DFT results

With rev-vdW-DF2 on r²SCAN+rVV10 geometries, we obtain for one H2O molecule in Ga$_{2}$O$_{3}$ in non-crystalline form (at the minimum-energy site of one simulation cell, centre 1.92 Å from the closest atom of the guest-free glass, closest contact H···O = 1.38 Å) (remark: not checked against measurements; a learned potential made the glass; for the intact gas, which may also react with the glass) an E$_{sol}$ (vs. free gas, < 0 if bound) of -0.79 eV.
With PBEsol on r²SCAN geometries, we obtain for a single interstitial Al atom in a-Al$_{2}$SiO$_{5}$ (net charge +1, Fermi energy at midgap, cell average over ground-state sites) (remark: not checked against measurements; a learned potential made the glass) an insertion energy relative to bulk Al of -0.46 eV and an incorporation energy relative to an isolated Al atom of -4.27 eV.
With PBEsol on rescaled r²SCAN geometries, we obtain for H bound to the Si vacancy in TiSi in Pnma, No. 62 (Si vacancy creation plus H insertion beside 3 Ti, chemical potentials set by H$_{2}$ gas and pure silicon) (remark: not checked against measurements) a solution energy E$_{sol}$ excluding zero-point energy of 1.95 eV and a solution energy including r2SCAN zero-point energy of 2.00 eV.
With r2SCAN, we obtain for an interstitial Ru atom in organosilicate glass (SiCOH) with one methyl per three Si atoms (net charge 0, mean of per-cell minimum-energy sites) (remark: not checked against measurements; the glass is a bond-switching model) an insertion energy relative to bulk Ru of 4.21 eV and an incorporation energy relative to an isolated Ru atom of -2.06 eV.
Calculations on a Co dopant on a Ti site in TiRu in Pm$\bar{3}$m, No. 221 (element-rich limits at μ$_{i}$ = μ$_{i}$(pure element) or where a vacancy formation energy reaches zero, other compounds neglected) with r2SCAN (remark: not checked against measurements) yield a solution energy of Co under Ru-rich conditions, relative to bulk Co of 0.37 eV and a solution energy of Co under Ti-rich conditions, relative to bulk Co of 2.07 eV.
Calculations on an interstitial Sn atom in amorphous hydrogenated silicon carbonitride, a-SiCN:H, containing 39 at.% H (net charge 0, mean of per-cell minimum-energy sites) with r2SCAN (remark: not checked against measurements; the glass is a bond-switching model) yield an insertion energy relative to bulk Sn of 1.25 eV and an incorporation energy relative to an isolated Sn atom of -1.88 eV.
With rev-vdW-DF2 on r²SCAN+rVV10 geometries, we obtain for one Kr atom in hydrogenated amorphous SiCN with 21 atomic percent hydrogen (simulated as Si$_{46}$N$_{32}$C$_{26}$H$_{28}$) (at the minimum-energy site of one simulation cell, centre 1.69 Å from the closest atom of the guest-free glass, closest contact Kr···H = 2.55 Å) (remark: not checked against measurements; the glass is a bond-switching model; bonds of the glass change; counted from a lower form of the glass) an E$_{sol}$ (vs. free gas, < 0 if bound) of -0.22 eV.
With r2SCAN, we obtain for an extra Cu atom in FSG dielectric (SiOF) (7% F) (net charge +2, Fermi energy at midgap, cell average over ground-state sites) (remark: not checked against measurements; the glass is a bond-switching model) an insertion energy relative to bulk Cu of 5.25 eV and an incorporation energy relative to an isolated Cu atom of 1.35 eV.
With r2SCAN, we obtain for a single La interstitial in amorphous SiOₓ, x = 1.5 (net charge 0, mean of per-cell minimum-energy sites) (remark: not checked against measurements; the glass is a bond-switching model) an insertion energy relative to bulk La of -0.03 eV and an incorporation energy relative to an isolated La atom of -3.96 eV.
Calculations on a single interstitial Cu atom in a-Al$_{3}$O$_{3}$N (net charge +2, Fermi energy at midgap, cell average over ground-state sites) with r²SCAN+rVV10 on r²SCAN geometries (remark: not checked against measurements; a learned potential made the glass; charge or spin leaves the guest in some cells; the glass settled further in some cells) yield an insertion energy relative to bulk Cu of 2.31 eV and an incorporation energy relative to an isolated Cu atom of -1.82 eV.
With r²SCAN+rVV10, we obtain for one He atom in Si$_{4}$O$_{5}$N$_{2}$ in non-crystalline form (at the minimum-energy site of one simulation cell, centre 2.82 Å from the closest atom of the guest-free glass, closest contact He···O = 2.83 Å) (remark: not checked against measurements; a learned potential made the glass) an E$_{sol}$ (vs. free gas, < 0 if bound) of -0.04 eV and a zero-point vibrational energy (ZPVE) correction to the solution energy of 0.02 eV.
Calculations on a single interstitial Mo atom in a-W$_{2}$N (inserted into the largest voids, then relaxed, average over sites) with RPBE on r²SCAN geometries (remark: not checked against measurements; a learned potential made the glass; the glass settled further at some sites) yield an insertion energy relative to bulk Mo of 0.66 eV.
Calculations on one H2O molecule in a-SiOCN (11 at.% H, Si$_{40}$O$_{40}$N$_{18}$C$_{10}$H$_{14}$ supercell) (at the minimum-energy site of one simulation cell, centre 1.99 Å from the closest atom of the guest-free glass, closest contact H···N = 1.83 Å) with r²SCAN on r²SCAN+rVV10 geometries (remark: not checked against measurements; the glass is a bond-switching model; for the intact gas, which may also react with the glass) yield an E$_{sol}$ (vs. free gas, < 0 if bound) of -0.57 eV.
With PBE0-D3(BJ) on r²SCAN+rVV10 geometries, we obtain for one CO molecule in a-C:H network whose H atomic fraction is 36% (represented by C$_{96}$H$_{54}$) (at the minimum-energy site of one simulation cell, centre 2.9 Å from the closest atom of the guest-free glass, closest contact C···H = 2.68 Å) (remark: not checked against measurements; the glass is a bond-switching model; for the intact gas, which may also react with the glass) an E$_{sol}$ (vs. free gas, < 0 if bound) of -0.37 eV.
Calculations on lanthanum interstitial in amorphous hydrogenated silicon, 10 at.% hydrogen (net charge +2, Fermi energy at midgap, cell average over ground-state sites) with HSE06 on r²SCAN geometries (remark: not checked against measurements; a learned potential made the glass; charge or spin leaves the guest in some cells; an electronic state is unsure; the glass settled further in some cells) yield an incorporation energy relative to an isolated La atom of -5.08 eV.
Calculations on interstitial Ru in Ta2N in P-31m with r2SCAN (remark: not checked against measurements; a lower, disordered structure isn't counted) yield an E$_{sol}$(Ru) vs. bulk Ru of 6.72 eV.
With rev-vdW-DF2 on r²SCAN+rVV10 geometries, we obtain for one CO molecule in organosilicate glass (SiCOH) with CH2 as a quarter of its bridges (modelled as Si32C16O48H32) (at one cell's lowest site, centred 2.8 Å from the nearest atom of the undisturbed glass, closest contact O to H 2.82 Å) (remark: not checked against measurements; the glass is a bond-switching model) an E$_{sol}$ (vs. free gas, < 0 if bound) of -0.27 eV.
With PBEsol on rescaled r²SCAN geometries, we obtain for a Cl interstitial in RuSi in Pm$\bar{3}$m, No. 221 (ground-state configuration, Cl adjacent to 2 Si and 4 Ru, Cl$_{2}$ gas as the Cl reservoir) (remark: not checked against measurements; the small cell strains the interstitial, raising its energy) a solution energy E$_{sol}$ excluding zero-point energy of 8.45 eV and a solution energy including r2SCAN zero-point energy of 8.49 eV.
With optB86b-vdW on r²SCAN geometries, we obtain for a Si dopant on a Ni site in AlNi in Pm$\bar{3}$m, No. 221 (element-rich limits at μ$_{i}$ = μ$_{i}$(pure element) or where a vacancy formation energy reaches zero, other compounds neglected) (remark: not checked against measurements) a solution energy of Si under Ni-rich conditions, relative to bulk Si of 2.09 eV and a solution energy of Si under Al-rich conditions, relative to bulk Si of 1.02 eV.
With optB86b-vdW on r²SCAN geometries, we obtain for substitutional Ni in Ru in P6$_{3}$/mmc, No. 194 (remark: not checked against measurements) an E$_{sol}$(Ni) vs. bulk Ni of 0.40 eV.
Calculations on a single interstitial Sb atom in a-Al$_{2}$O$_{3}$ (net charge +2, Fermi energy at midgap, cell average over ground-state sites) with PBEsol on r²SCAN geometries (remark: not checked against measurements; a learned potential made the glass) yield an insertion energy relative to bulk Sb of 2.98 eV and an incorporation energy relative to an isolated Sb atom of -0.12 eV.
Calculations on an extra Ca atom in hydrogenated amorphous silicon carbonitride (SiCN:H) with 39% H (charge +2, Fermi level at mid-gap, mean over cells' lowest sites) with DD-PBE0 on r²SCAN geometries (remark: not checked against measurements; the glass is a bond-switching model; the glass settled further in some cells) yield an incorporation energy relative to an isolated Ca atom of -1.84 eV.
Calculations on one He atom in amorphous Zr2Al2O7 (at one cell's lowest site, centred 2.54 Å from the nearest atom of the undisturbed glass, closest contact He to O 2.57 Å) with rev-vdW-DF2 on r²SCAN+rVV10 geometries (remark: not checked against measurements; a learned potential made the glass) yield an E$_{sol}$ (vs. free gas, < 0 if bound) of 0.20 eV.
Calculations on a Li dopant on a Cu site in Al$_{2}$Cu in I4/mcm, No. 140 with PBEsol on r²SCAN geometries (remark: not checked against measurements) yield a dissolution energy of Li with elemental bulk Li and Cu as reference states of 0.65 eV.
Calculations on an Ag interstitial in Ta$_{4}$N$_{5}$ in I4/m, No. 87 with RPBE on r²SCAN geometries (remark: not checked against measurements) yield an E$_{sol}$(Ag) vs. bulk Ag of 4.62 eV.
Calculations on an extra In atom in FSG dielectric (SiOF) (7% F) (net charge +3, Fermi energy at midgap, cell average over ground-state sites) with r2SCAN (remark: not checked against measurements; the glass is a bond-switching model) yield an insertion energy relative to bulk In of 7.34 eV and an incorporation energy relative to an isolated In atom of 4.94 eV.
With optB86b-vdW on r²SCAN geometries, we obtain for Mo on Ti's site in Ti2CN in I41/amd (an ordered alloy) (remark: not checked against measurements) a dissolution energy of Mo with elemental bulk Mo and Ti as reference states of 2.33 eV.
Calculations on a Cu dopant on a C site in W$_{2}$C in P$\bar{3}$1m, No. 162 (energetically preferred inequivalent site, rich-limit μ set by the bulk elements or by vacancies forming spontaneously, secondary compounds excluded) with RPBE on r²SCAN geometries (remark: not checked against measurements) yield a solution energy of Cu under W-rich conditions, relative to bulk Cu of 3.55 eV and a solution energy of Cu under C-rich conditions, relative to bulk Cu of 3.65 eV.
Calculations on one CH4 molecule in SiO$_{2}$ in non-crystalline form (at the minimum-energy site of one simulation cell, centre 3.24 Å from the closest atom of the guest-free glass, closest contact H···O = 2.65 Å) with rev-vdW-DF2 on r²SCAN+rVV10 geometries (remark: not checked against measurements; a learned potential made the glass) yield an E$_{sol}$ (vs. free gas, < 0 if bound) of -0.29 eV.
Calculations on one H2 molecule in ZrO$_{2}$ in non-crystalline form (at the minimum-energy site of one simulation cell, centre 2.37 Å from the closest atom of the guest-free glass, closest contact H···O = 2.31 Å) with r²SCAN+rVV10 (remark: not checked against measurements; a learned potential made the glass; for the intact gas, which may also react with the glass) yield an E$_{sol}$ (vs. free gas, < 0 if bound) of 0.05 eV and a zero-point vibrational energy (ZPVE) correction to the solution energy of 0.16 eV.
With HSE06 on r²SCAN geometries, we obtain for a single interstitial Ru atom in a-Al$_{3}$O$_{3}$N (net charge +3, Fermi energy at midgap, cell average over ground-state sites) (remark: not checked against measurements; a learned potential made the glass) an incorporation energy relative to an isolated Ru atom of -1.35 eV.
Calculations on F trapped at a vacancy of Al in Mo3Al in Pm-3n (F next to 5 Mo, including the vacancy's formation, F taken from F2 gas, removed Al referred to the pure element) with PBEsol on rescaled r²SCAN geometries (remark: not checked against measurements) yield a solution energy E$_{sol}$ excluding zero-point energy of 2.42 eV and a solution energy including r2SCAN zero-point energy of 2.45 eV.